| formula | space group | theory | result |
|---|---|---|---|
| CaAg6Ge2(1 0 2) surface | P4/mmm, #123 | r2SCAN+rVV10 | WF 4.10 eV |
| Sc3HfO | P4/mmm, #123 | r2SCAN+rVV10 | modulus of elasticity in shear 49 GPa; Young's modulus E 125 GPa |
| Co5Ge | Cmmm | r2SCAN | magnetic moment 1.42 μB per atom |
| ordered In0.2Al0.8Sb | Imm2, #44 | HSE06 | theoretical band gap 1.60 eV |
| SrSi6N8 | Imm2, #44 | fully quasi-harmonic phonons in HSE06 (with r2SCAN's k-mesh correction) | mean linear thermal expansivity at T = 300 K from fully quasi-harmonic HSE06 phonons 3.3 ppm/°C |
| Ruddlesden–Popper Sr4Ti3O10 | - | HSE06 | theoretical Eg (direct) 3.72 eV |
| Li2CdTiO4 | I-42m, #121 | HSE06 with spin-orbit coupling where it matters, at 300 K | hole density-of-states effective mass (HSE06) 5.38 m0 |
| LiGeTe2 | P-1, #2 | r2SCAN | formation energy -0.50 eV/atom |